DFT results

When Ag-site Dy in BaAgTeF in P4/nmm, #129 (in the growth limit that most favours this defect) is calculated with r2SCAN+rVV10 with HSE06 band edges, the defect formation energy at the valence band maximum (q = +2) is 1.32 eV, the defect formation energy at the valence band maximum (q = +1) is 2.94 eV, the defect formation energy at the valence band maximum (q = 0) is 4.65 eV, the defect formation energy at the valence band maximum (q = -1) is 6.83 eV, the defect formation energy at the valence band maximum (q = -2) is 9.31 eV and the defect formation energy at the valence band maximum (q = -3) is 12.03 eV.

We ran r2SCAN with HSE06 band edges on interstitial Tm in LaTmO3 in Pnma (in the growth that favours it most) and found that its defect formation energy at the valence band maximum (q = +3) is -7.64 eV, its defect formation energy at the valence band maximum (q = +2) is -3.00 eV, its defect formation energy at the valence band maximum (q = +1) is 1.89 eV, its defect formation energy at the valence band maximum (q = 0) is 6.93 eV, its defect formation energy at the valence band maximum (q = -1) is 12.12 eV and its defect formation energy at the valence band maximum (q = -2) is 17.44 eV.